PBEsol+SOC run on Sr2CoGe in R3m, under uniaxial strain of -1% in the [0001] direction (remark: doubtful) finished: mean Fermi velocity = 2.512 10⁵ m/s
DFT (PBEsol) run on TaCo in Pm-3m (remark: not the ground state) finished: mean Fermi velocity = 2.526 10⁵ m/s, spin polarisation near the Fermi level = -8.27 %, largest spin moment on one atom = 1.296 μB, magnetocrystalline anisotropy (positive for an easy axis) = 0.000 meV/atom, magnetocrystalline anisotropy per volume (positive for an easy axis) = 0.000 MJ/m³, orbital moment of the most magnetic element = 0.104 μB
hybrid DFT (HSE06) run on HfN in P63/mmc, under uniaxial strain of -2.25% in the [0001] direction (remark: doubtful) finished: mean Fermi velocity = 8.405 10⁵ m/s
DFT (PBEsol) run on Ba2RuAu in R3m (remark: doubtful) finished: mean Fermi velocity = 2.457 10⁵ m/s
DFT-LDA run on CaZn in Cmcm (remark: doubtful) finished: mean Fermi velocity = 4.431 10⁵ m/s
MS0 run on CrS in P63/mmc (remark: not the ground state) finished: mean Fermi velocity = 3.937 10⁵ m/s, spin polarisation near the Fermi level = 33.47 %, largest spin moment on one atom = 3.392 μB; vs experimental value: CrS (monoclinic, C2/c): ordered moment = 3.4 μB (for Cr, neutron diffraction)
DFT-LDA run on PdCu in Pmmn, at the lattice parameters of PdAg finished: mean Fermi velocity = 3.569 10⁵ m/s
DFT (r2SCAN) run on TaPdHg2 in P4/mmm, at the lattice parameters of ZrPdHg2 (remark: doubtful) finished: mean Fermi velocity = 3.510 10⁵ m/s
DFT (r2SCAN) run on Cu3Li in Pm-3m (remark: doubtful) finished: mean Fermi velocity = 8.064 10⁵ m/s
DFT (r2SCAN) run on YNi in P63/mmc (remark: doubtful) finished: mean Fermi velocity = 4.591 10⁵ m/s
hybrid DFT (HSE06) run on CuSbTe2 in Cmmm (remark: doubtful) finished: mean Fermi velocity = 8.909 10⁵ m/s
DFT (PBEsol) run on SiPd2 in I4/mmm, sheared by +3.38% between the [100] and [001] axes (remark: doubtful) finished: mean Fermi velocity = 7.884 10⁵ m/s
r²SCAN+D3(BJ) run on 3R-NbS2 finished: mean Fermi velocity = 2.197 10⁵ m/s
TASK run on HfNbRuNi in P4mm finished: mean Fermi velocity = 3.294 10⁵ m/s
DFT (r2SCAN) run on PuSi3 in Pm-3m (remark: not the ground state) finished: mean Fermi velocity = 2.958 10⁵ m/s, spin polarisation near the Fermi level = 47.39 %, largest spin moment on one atom = 4.784 μB
DFT-LDA run on NbPt3 in I4/mmm, +2.4% (001) biaxial strain, out-of-plane dimension fixed finished: mean Fermi velocity = 4.284 10⁵ m/s